Calculated properties

Formula  Case  Theory  Integrated p spin density inside the atomic PAW sphere [electrons]
sapphire (Al2O3)  Ge–C defect pair (GeAl–CAl), charge +1, spin 1/2, about C3 symmetry, nucleus: O with 1 C at 1.39 Å and 3 Al at 1.97 to 2.16 Å, 1.39 Å from the atom with the most spin, mean of 3 alike  DFT-HSE06  0.041